Relaxed structures from a DFT study of the reaction TiCpCl3* → TiCl3* + (Cp)* on Al-terminated γ-TiAl(110) precovered with 7.3 Cl per nm²

They can include metastable forms and reference structures, such as a clean host or a free molecule. Learned potentials proposed many of the starting structures, and made any amorphous part.

A slab (Al48Cl10Ti36), relaxed in rev-vdW-DF2 with the first 48 atoms held:
94
Lattice="12.1905 0 0 -4.0635 11.2331 0 0 0 27.5" pbc="T T F"
Al 0 1.404 6
Al 4.064 1.404 6
Al 8.127 1.404 6
Al 0 4.212 6
Al 4.064 4.212 6
Al 8.127 4.212 6
Al 0 7.021 6
Al 4.064 7.021 6
Al 8.127 7.021 6
Al 0 9.829 6
Al 4.064 9.829 6
Al 8.127 9.829 6
Ti 2.032 0 7.404
Ti 6.095 0 7.404
Ti 10.159 0 7.404
Ti 2.032 2.808 7.404
Ti 6.095 2.808 7.404
Ti 10.159 2.808 7.404
Ti -2.032 5.617 7.404
Ti 2.032 5.617 7.404
Ti 6.095 5.617 7.404
Ti -2.032 8.425 7.404
Ti 2.032 8.425 7.404
Ti 6.095 8.425 7.404
Al 0 1.404 8.808
Al 4.064 1.404 8.808
Al 8.127 1.404 8.808
Al 0 4.212 8.808
Al 4.064 4.212 8.808
Al 8.127 4.212 8.808
Al 0 7.021 8.808
Al 4.064 7.021 8.808
Al 8.127 7.021 8.808
Al 0 9.829 8.808
Al 4.064 9.829 8.808
Al 8.127 9.829 8.808
Ti 2.032 0 10.212
Ti 6.095 0 10.212
Ti 10.159 0 10.212
Ti 2.032 2.808 10.212
Ti 6.095 2.808 10.212
Ti 10.159 2.808 10.212
Ti -2.032 5.617 10.212
Ti 2.032 5.617 10.212
Ti 6.095 5.617 10.212
Ti -2.032 8.425 10.212
Ti 2.032 8.425 10.212
Ti 6.095 8.425 10.212
Al 8.117 1.398 11.584
Al 4.066 4.174 11.647
Al 8.121 4.226 11.598
Al -0.006 7.011 11.625
Al 4.09 6.996 11.564
Al 8.117 7.027 11.599
Al 4.077 9.823 11.572
Al 0.021 1.429 11.708
Al 4.063 1.39 11.696
Al -0.002 4.21 11.711
Al -0.01 9.813 11.678
Al 8.133 9.877 11.662
Ti 6.055 5.617 12.945
Ti 2.133 8.342 12.916
Ti 6.111 8.446 12.943
Ti 10.083 0.044 13.032
Ti 6.143 2.789 13.04
Ti 10.026 2.783 12.999
Ti 2.131 5.634 12.999
Ti -2.112 8.398 12.976
Ti 2.101 11.162 13.007
Ti 2.047 0.024 13.084
Ti 2.057 2.833 13.084
Ti 10.113 5.643 13.094
Al 8.075 4.241 14.327
Al -0.033 7.003 14.326
Al 7.973 7.008 14.313
Al 4.186 7.004 14.389
Al 4.119 9.795 14.398
Al 7.981 1.389 14.464
Al -0.525 4.258 14.69
Al 7.584 9.793 14.691
Al 4.768 1.404 14.786
Al 5.098 4.236 15.004
Cl -2.161 9.688 15.041
Cl 2.379 1.432 15.126
Cl 1.847 4.411 15.097
Al 1.225 9.933 15.138
Al 10.523 1.098 15.504
Cl 0.465 8.141 16.394
Cl 4.194 8.49 16.377
Cl -0.634 2.876 16.619
Cl 8.555 1.288 16.784
Cl 4.998 0.242 16.88
Cl 7.43 10.677 16.878
Cl 4.767 4.335 17.128
